We ran r²SCAN on IrY<sub>2</sub>GeSi (C2/m) and found that its elastic constant (C46) is -1.2 GPa. We ran r²SCAN on PdCaSr<sub>3</sub> (C2/m) and found that its elastic constant (C46) is -0.1 GPa. When Zn<sub>5</sub>Zr<sub>2</sub>Sc (I4/mmm) is calculated with r²SCAN, the elastic constant (C11) is 170 GPa, the elastic constant (C12) is 47.1 GPa, the elastic constant (C13) is 85.0 GPa, the elastic constant (C33) is 130 GPa, the elastic constant (C44) is 72.1 GPa and the elastic constant (C66) is 18.6 GPa. When SnTh<sub>3</sub>N<sub>3</sub> (C2/m) is calculated with r²SCAN, the elastic constant (C11) is 158 GPa, the elastic constant (C12) is 87.8 GPa, the elastic constant (C13) is 72.7 GPa, the elastic constant (C22) is 174 GPa, the elastic constant (C23) is 85.6 GPa and the elastic constant (C33) is 144 GPa. We ran r²SCAN on epsilon-niobium(III) nitride and found that its elastic constant (C11) is 424 GPa, its elastic constant (C12) is 180 GPa, its elastic constant (C13) is 330 GPa, its elastic constant (C33) is 369 GPa and its elastic constant (C44) is 147 GPa. When EuBa<sub>2</sub>Cl<sub>7</sub> (P2<sub>1</sub>/c) is calculated with r²SCAN+rVV10, the elastic constant (C46) is 1.4 GPa. We ran r²SCAN+rVV10 on PtVSe4 (Cm) and found that its elastic constant (C44) is 42.6 GPa, its elastic constant (C55) is 11.1 GPa, its elastic constant (C66) is 11.7 GPa, its elastic constant (C15) is 1.7 GPa, its elastic constant (C25) is -3.7 GPa and its elastic constant (C35) is -16.7 GPa. We ran r²SCAN on HfSc<sub>4</sub>N<sub>4</sub> (I4/m) and found that its elastic constant (C16) is -10.7 GPa. We ran r²SCAN on AgCrSnS4 (Imma) and found that its elastic constant (C44) is 41.5 GPa, its elastic constant (C55) is 40.0 GPa and its elastic constant (C66) is 19.7 GPa. When C<sub>14</sub>H<sub>16</sub>N<sub>2</sub>O<sub>2</sub>S (P-1) is calculated with r²SCAN+rVV10, the elastic constant (C44) is 11.4 GPa, the elastic constant (C55) is 4.9 GPa, the elastic constant (C66) is 9.4 GPa, the elastic constant (C14) is 1.6 GPa, the elastic constant (C15) is -0.4 GPa and the elastic constant (C16) is 0.9 GPa. When Al<sub>2</sub>FeSe<sub>4</sub> (I-4) is calculated with r²SCAN, the elastic constant (C16) is -5.8 GPa. When CaInSnBi (Pmmm) is calculated with r²SCAN+rVV10, the elastic constant (C44) is 20.2 GPa, the elastic constant (C55) is 14.6 GPa and the elastic constant (C66) is 18.4 GPa. When NH<sub>4</sub>SmHP<sub>3</sub>O<sub>10</sub> (P-1) is calculated with r²SCAN+rVV10, the elastic constant (C24) is 12.4 GPa, the elastic constant (C25) is 4.4 GPa, the elastic constant (C26) is -1.3 GPa, the elastic constant (C34) is 11.8 GPa, the elastic constant (C35) is -0.1 GPa and the elastic constant (C36) is 3.5 GPa. When Ru<sub>2</sub>TeSe<sub>3</sub> (Pm) is calculated with r²SCAN+rVV10, the elastic constant (C11) is 28.4 GPa, the elastic constant (C12) is 29.6 GPa, the elastic constant (C13) is 34.3 GPa, the elastic constant (C22) is 176 GPa, the elastic constant (C23) is 57.1 GPa and the elastic constant (C33) is 172 GPa. We ran r²SCAN on Ba2Ca3Pt2 (C2/m) and found that its elastic constant (C46) is -2.9 GPa. When Pt<sub>4</sub>Ca<sub>3</sub>Si<sub>4</sub> (Immm) is calculated with r²SCAN, the elastic constant (C11) is 192 GPa, the elastic constant (C12) is 59.2 GPa, the elastic constant (C13) is 116 GPa, the elastic constant (C22) is 127 GPa, the elastic constant (C23) is 86.3 GPa and the elastic constant (C33) is 211 GPa.